r2SCAN+rVV10 gives Zn4(P2S6)3 in C2/m an electron m* at 2° relative to the a axis of 1.3 m_e, an effective electron mass in the b direction of 2.2 m_e and an electron effective mass m_e* at 2° from the (001) normal of 25 m_e.

r2SCAN+rVV10 gives C26H10F2N4Se2 in P-1 an effective mass of electrons at an angle of 7° to the normal of the (100) plane of 0.84 m_e, an electron effective mass along a direction 8° from [01−1] of 2.8 m_e and an electron effective mass along a direction 5° from [011] of 29 m_e.

r2SCAN+rVV10 gives ordered K1.5Na0.5InBr3 in C2/m an electron m* at 2° relative to the a axis of 0.46 m_e, an effective electron mass in the b direction of 0.47 m_e and an electron effective mass m_e* at 2° from the (001) normal of 1.3 m_e.

r2SCAN+rVV10 predicts that C10H22N4S2 in P21/c has an electron effective mass along a direction 16° from [10−1] of 3.9 m_e, an effective electron mass in the b direction of 6.0 m_e and an electron effective mass along a direction 3° from [101] of 9.3 m_e.